First-principles data

formula & space group & case & functional & remark & ¹¹⁵In isotropic hyperfine constant [MHz] & ¹¹⁵In dipolar hyperfine coupling T (A∥ = A_iso + 2T) [MHz] \\
\hline
bixbyite In2O3 & Ia-3 & F-Mg pair (F_{O}–Mg_{In}), charge +1, spin 1/2, on the In site with 6 O at a mean 2.18 Å, about C1 symmetry, nucleus: In with 5 O at 2.08 to 2.19 Å, 2.57 Å from the atom with the most spin & PBEsol on HSE06 geometries & the isotropic part lacks core polarization & -129 & 1.05 \\